At the PET-OMat-S (machine-learned potential) level, CaYPd2 (P4/mmm) shows a volume per atom of 22.2 Å3/atom.
According to DFT (PBEsol), ordered Ga₀.₈In₀.₂N (Immm) has a transverse sound velocity v_t of the polycrystalline aggregate of 4.132 km s⁻¹ and a θ_D^el of 632.3 K.
At the HISS level, AgGa₃As₂Te₂ (P4̄m2) shows a CBM effective mass of 0.09 m_e.
According to DFT (PBEsol), Ba₂ZrHfO₆ (Fm3̄m) (remark: without LO-TO splitting) has a highest optical phonon frequency at Γ of 806 cm⁻¹.
According to DFT (PBEsol), wurtzite CdTe has a lowest zone-centre optic mode frequency (negative when imaginary) of 26.73 cm⁻¹.
At the r2SCAN meta-GGA level, HfAuCuIn (F-43m) shows a mass per unit volume of 13.02 g/cm³, a mean nearest-neighbor separation of 2.841 Å, a cell parameter a of 6.562 Å and a mean distance d_avg of the 8 nearest atoms from the Au site of 2.841 Å.
At the SevenNet-l3i5 (machine-learned potential) level, MgLu₂RhO₆ (R3̄) shows a lowest zone-centre optic mode frequency (negative when imaginary) of 99.17 cm⁻¹.
According to DD-r2SCANH, Cu₂CdSiTe₄ (I4̄2m) (on the lattice of Cu2ZnSiTe4) has a calculated band gap E_g of 1.33 eV.